Al$_4$Mg(10$\bar{1}$1) surface in #166, 5.0 Å film
functional: DFT-LDA
remark: doubtful: it includes the strain energy of another functional's geometry
surface energy: 1.02 J/m2

rutile-type F$_2$Zn(110) surface, 6.7 Å film
functional: MACE-MPA-0 (machine-learned potential)
surface energy: 0.35 J/m2

C$_2$Hf$_3$N(110) surface in #139, 4.6 Å film
functional: r²SCAN
remark: doubtful: it includes the strain energy of another functional's geometry
surface energy: 1.93 J/m2

Ta5MoC6 in C2/m, (100) surface, 9.4 Å film
functional: PET-OMat-S (machine-learned potential)
surface energy: 2.73 J/m2

perovskite BaS$_3$Zr(001) surface, 10.5 Å film
functional: GGA-PBEsol
remark: doubtful: it includes the strain energy of another functional's geometry
surface energy: 0.61 J/m2

BaCClNS(010) surface in #11, 9.1 Å film
functional: PBEsol+D3(BJ)
remark: doubtful: it includes the strain energy of another functional's geometry
surface energy: 0.45 J/m2

O$_4$TiV(010) surface in #65, 6.5 Å film
functional: DFT-LDA
remark: doubtful: it includes the strain energy of another functional's geometry
surface energy: 0.68 J/m2

AuCo(110) surface in #123, 5.9 Å film
functional: r²SCAN
remark: doubtful: it includes the strain energy of another functional's geometry
surface energy: 1.38 J/m2

Co$_2$NiSi$_6$(100) surface in #139, 3.8 Å film
functional: r²SCAN
surface energy: 1.74 J/m2

CdO$_3$Zn$_2$(11$\bar{2}$0) surface in #156, 6.7 Å film
functional: MACE-MPA-0 (machine-learned potential)
surface energy: 0.69 J/m2

AsNbPTa(010) surface in #7, 4.8 Å film
functional: GGA-PBE
surface energy: 1.65 J/m2

MnSb(10$\bar{1}$0) surface in #194, 3.4 Å film
functional: GGA-PBEsol
surface energy: 0.95 J/m2

FH$_4$N(10$\bar{1}$0) surface in #186, 11.3 Å film
functional: DFT-LDA
surface energy: 0.25 J/m2

C$_3$NbTaTi(110) surface in #107, 4.4 Å film
functional: GGA-PBE
surface energy: 1.72 J/m2

gamma AlTi(110) surface, 4.0 Å film
functional: GGA-PBE
surface energy: 1.70 J/m2

w-BN in P63mc, (10-10) surface, 13.2 Å film
functional: MS2
remark: doubtful: it includes the strain energy of another functional's geometry
surface energy: 2.24 J/m2